[PBEsol+DMFT] Al2PtCo2IrTi2 (space group P-4m2, No. 115): max. long-lived d moment (PM state) = 0.969 μ_B, maximum equal-time d-shell moment = 1.594 μ_B
[PBEsol+DMFT] FeTiSi(010) (space group Pnma, No. 62), 3.9 Å film: max. long-lived d moment (PM state) = 0.437 μ_B, maximum equal-time d-shell moment = 1.798 μ_B, mass enhancement m*/m = 1.424
[PBEsol+DMFT] Ta2VN3 (space group P-6m2), C substituting for N (next to 6 Ta), 1 in 12: max. long-lived d moment (PM state) = 0.105 μ_B, maximum equal-time d-shell moment = 1.686 μ_B
[PBEsol+DMFT] Zn2VO4 (space group Imma), Al substituting for Zn (6-fold site), 1 in 8: max. long-lived d moment (PM state) = 1.135 μ_B, maximum equal-time d-shell moment = 1.668 μ_B
[PBEsol+DMFT] V2Si2O7 (space group Fd-3m), N substituting for O (next to 2 Si), 1 in 28: max. long-lived d moment (PM state) = 1.988 μ_B, maximum equal-time d-shell moment = 2.171 μ_B
[PBEsol+DMFT] Ni2Pt2Fe3Mn3 (space group P4mm, No. 99), Al_Fe (next to 8 Fe and 4 Mn), 16.7% Al: max. long-lived d moment (PM state) = 3.541 μ_B, maximum equal-time d-shell moment = 3.699 μ_B
[PBEsol+DMFT] MnCu2O5 (space group C2/m), neutral O vacancy (2-fold site), 32-atom cell: max. long-lived d moment (PM state) = 2.899 μ_B, maximum equal-time d-shell moment = 3.151 μ_B
[PBEsol+DMFT] Nb2Ta4HfC7 (space group C2/m, No. 12), neutral Ta_Nb, 28-atom cell: max. long-lived d moment (PM state) = 0.085 μ_B, maximum equal-time d-shell moment = 1.659 μ_B
[PBEsol+DMFT] Mn8TaZr3 (space group Cm, No. 8), Cu_Mn (site 3 of 4), 1 in 24: max. long-lived d moment (PM state) = 0.905 μ_B, maximum equal-time d-shell moment = 2.211 μ_B
[PBEsol+DMFT] MnY6As2 (space group P31m, No. 157), P_As, 1 in 6: max. long-lived d moment (PM state) = 0.880 μ_B, maximum equal-time d-shell moment = 2.360 μ_B
[PBEsol+DMFT] Fe3Zr2Si (space group P63/mmc, No. 194), Hf_Zr, 8.33% Hf: max. long-lived d moment (PM state) = 0.906 μ_B, maximum equal-time d-shell moment = 1.949 μ_B
[PBEsol+DMFT] Zr2VFe3 (space group R-3m): max. long-lived d moment (PM state) = 0.790 μ_B, maximum equal-time d-shell moment = 1.982 μ_B
[PBEsol+DMFT] Na3CrH6 (space group R-3), Cd substituting for Cr, 1 in 7: max. long-lived d moment (PM state) = 3.285 μ_B, maximum equal-time d-shell moment = 3.461 μ_B
[PBEsol+DMFT] Ni3Mg(0001) (space group P63/mmc, No. 194), 8.2 Å film: max. long-lived d moment (PM state) = 0.333 μ_B, maximum equal-time d-shell moment = 0.975 μ_B, mass enhancement m*/m = 2.306
[PBEsol+DMFT] CoTl3Cl5 (space group I4/mcm, No. 140), neutral V_Cl (4-fold site), 36-atom cell: max. long-lived d moment (PM state) = 2.884 μ_B, maximum equal-time d-shell moment = 2.906 μ_B
[PBEsol+DMFT] tau-manganese aluminum (space group P4/mmm, No. 123): max. long-lived d moment (PM state) = 2.505 μ_B, maximum equal-time d-shell moment = 2.925 μ_B